Computed values

compound & space group & method & remark & result \\
\hline
Ti6Sn5 & P63/mmc & DFT-r2SCAN & - & ρ × λ (worst axis) 31.8 ×10⁻¹⁶ Ω m² \\
La2HfRh4Ge3 & P-4m2 & DFT-r2SCAN & metallic, and in good metals electrons carry most of the heat & bulk modulus divided by modulus of rigidity 3.00; longitudinal elastic wave velocity (v$_{l}$) 4.59 km/s; shear sound velocity 2.21 km/s; mean acoustic wave velocity 2.48 km/s; Debye temperature θ$_{D}$ 276 K; minimum phonon thermal conductivity 0.70 W/mK \\
TbBi$_{2}$O$_{4}$Br & P4/mmm, No. 123 & DFT-r2SCAN & - & effective mass of conduction electrons within the a–b plane 0.22 m_0; electron effective mass along the c axis 0.49 m_0 \\
Sr$_{3}$MgSn$_{6}$ & R$\bar{3}$c, No. 167 & DFT-r2SCAN & - & density 5.44 g/cm^3 \\
La$_{4}$CuMn$_{3}$O$_{12}$ & P$\bar{1}$, No. 2 & r²SCAN+U & - & compression modulus 165 GPa \\
Hf$_{2}$CuC & Cmcm, No. 63 & DFT-r2SCAN & - & volume-normalized absorption cross section of a small nanosphere in water (400–700 nm) 17 μm²/μm³; volume-normalized absorption cross section of a small nanosphere in water (700–1350 nm) 5.6 μm²/μm³ \\
Ca$_{8}$Ir$_{2}$Pt & Cm, No. 8 & DFT-r2SCAN & - & atomic volume 28.8 Å³ per atom \\
Y$_{2}$H$_{4}$Se & R$\bar{3}$m, No. 166 & DFT-r2SCAN & - & effective mass of conduction electrons within the a–b plane 0.68 m_0; electron effective mass along the c axis 0.45 m_0 \\
Rh$_{5}$Pt$_{4}$ & I4/mmm, No. 139 & DFT-r2SCAN & - & CIELAB lightness L* 92; a* coordinate in CIELAB color space 0.00; b* (CIELAB color) 3; C*$_{ab}$ 3 \\
Ti3TaW & C2/m & DFT-r2SCAN & - & principal EFG component V$_{zz}$ at the Ta site 10.0 ×10²¹ V/m²; Ta-site field-gradient asymmetry parameter 0.04; absolute value of eQV_zz/h at the tantalum nucleus 769 MHz; highest Ta NQR frequency 165 MHz; principal EFG component V$_{zz}$ at the W site 7.72 ×10²¹ V/m²; W-site field-gradient asymmetry parameter 0.87 \\
HfNTe & Pmmn, No. 59 & DFT-HSE06 & - & calculated band gap with SOC 0.00 eV \\
C$_{8}$H$_{12}$Br$_{4}$CuN$_{6}$ & P2$_{1}$/c, No. 14 & r²SCAN+rVV10 & - & heat of formation -0.21 eV per atom \\
Ti$_{2}$Ni$_{3}$Sn$_{2}$ & R3m, No. 160 & DFT-r2SCAN & - & ρ × λ (worst axis) 26.5 ×10⁻¹⁶ Ω m² \\
Fe$_{2}$IrPd & P4/mmm, No. 123 & DFT-r2SCAN & - & log-log slope of magnetic moment versus volume 0.49; bulk modulus under hydrostatic loading 206 GPa \\
CrFe$_{5}$Al$_{2}$ & I4/mmm, No. 139 & DFT-r2SCAN & - & total magnetic moment per atom 1.21 μB/atom \\
CaZn$_{3}$V$_{4}$O$_{12}$ & P$\bar{1}$, No. 2 & r²SCAN+U & - & modulus of elasticity in shear 104 GPa; Young's modulus (Y) 269 GPa; Poisson's ratio 0.29; density 5.28 g/cm^3; bulk modulus under hydrostatic loading 218 GPa; universal elastic anisotropy index 0.22 \\